PBEsol on HSE06 geometries predicts that a Si dangling bond (backed by two Si and one Ge, a centre of the Pb family) (charge 0; spin moment 1 μB; 0.9 Å into the Si0.5Ge0.5 from the interface; nearest its centre are Si at 0.0 Å, Si at 2.3 Å and Si at 2.3 Å) in a stack of SiO2/Si0.5Ge0.5(001) system with the in-plane lattice parameter fixed to that of Si (remark: atoms' shifts narrowly missed their lab check; one small model of the interface; the alloy is an ordered stand-in) has an initial-state Ge 2p XPS shift produced by the defect at a single atomic site 3.7 Å from its center of -0.01 eV, an initial-state Si 2p XPS shift produced by the defect at a single atomic site 3.7 Å from its center of -0.02 eV, an initial-state Si 2p XPS shift produced by the defect at a single atomic site 3.8 Å from its center of -0.01 eV, an initial-state Ge 2p XPS shift produced by the defect at a single atomic site 3.8 Å from its center of 0.02 eV, an initial-state Ge 2p XPS shift produced by the defect at a single atomic site 3.9 Å from its center of -0.02 eV and an initial-state Si 2p XPS shift produced by the defect at a single atomic site 4.0 Å from its center of -0.01 eV.

PBEsol on HSE06 geometries predicts that an O vacancy with added F (charge -1; 0.6 Å into the amorphous SiO2 from the Si0.75Ge0.25/SiO2 interface at the channel's upper face; nearest its centre are F at 1.0 Å, Si at 1.0 Å and Si at 2.0 Å) in a stack of Si0.75Ge0.25(001) channel strained to Si with HfO2/SiO2 as gate dielectric (remark: atoms' shifts narrowly missed their lab check; one small model of the interface; the alloy is an ordered stand-in) has an initial-state Ge 2p XPS shift produced by the defect at a single atomic site 4.0 Å from its center of -0.33 eV, an initial-state Si 2p XPS shift produced by the defect at a single atomic site 4.1 Å from its center of -0.25 eV, an initial-state O 1s XPS shift produced by the defect at a single atomic site 4.5 Å from its center of -0.08 eV, an initial-state Ge 2p XPS shift produced by the defect at a single atomic site 4.5 Å from its center of -0.36 eV and an initial-state O 1s XPS shift produced by the defect at a single atomic site 4.6 Å from its center of -0.28 eV.